Calculated properties

| compound | space group | case | method | largest local spin magnetic moment μ_spin [Bohr magnetons] | largest single-atom μ_orb (magnitude) [Bohr magnetons] |
|---|---|---|---|---|---|
| C4H12Cl2CoN20 | P4nc | at 16 GPa | PBEsol+SOC | 0.813 | 0.002 |